Simulation summary

When a freestanding ZrO<sub>2</sub> membrane with (100) faces and 6 cation layers, derived from the centrosymmetric Pbcn polymorph (indexed using lattice parameters 5.0, 5.6 and 5.2 Å, applied biaxial strain of -1.5%, nothing adsorbed) is calculated with r2SCAN+rVV10 (remark: not checked against measurements), the in-plane stress along the cell's 5.11 Å edge (of the equally strained bulk crystal, positive if tensile) is -1.30 GPa, the in-plane stress perpendicular to the cell's 5.11 Å edge (of the equally strained bulk crystal, positive if tensile) is 2.85 GPa and the in-plane shear stress magnitude along the cell's 5.11 Å edge (of the equally strained bulk crystal) is 0.00 GPa.
When a free-standing (101) film of 8 cation layers cut from polar orthorhombic (Pca21) Hf0.5Zr0.5O2 (polar axis c, Hf and Zr in alternate planes, at +1.5% biaxial strain, bare) is calculated with r2SCAN+rVV10 (remark: not checked against measurements), the in-plane stress along the cell's 5.11 Å edge (of the equally strained bulk crystal, positive if tensile) is 6.12 GPa, the in-plane stress perpendicular to the cell's 5.11 Å edge (of the equally strained bulk crystal, positive if tensile) is 4.60 GPa and the in-plane shear stress magnitude along the cell's 5.11 Å edge (of the equally strained bulk crystal) is 0.05 GPa.
We ran r2SCAN+rVV10 on a freestanding HfO<sub>2</sub> membrane with (-101) faces and 8 cation layers, derived from the monoclinic P21/c polymorph (ε<sub>∥</sub> = -1.5% (biaxial), no surface passivation) (remark: not checked against measurements) and found that its in-plane stress along the cell's 5.11 Å edge (of the equally strained bulk crystal, positive if tensile) is -5.49 GPa, its in-plane stress perpendicular to the cell's 5.11 Å edge (of the equally strained bulk crystal, positive if tensile) is -6.01 GPa, its in-plane shear stress magnitude along the cell's 5.11 Å edge (of the equally strained bulk crystal) is 0.03 GPa, its surface stress along the cell's 5.11 Å edge (positive if tensile) is 0.98 N/m, its surface stress perpendicular to the cell's 5.11 Å edge (positive if tensile) is 5.87 N/m and its magnitude of the shear surface stress along the cell's 5.11 Å edge is 0.00 N/m.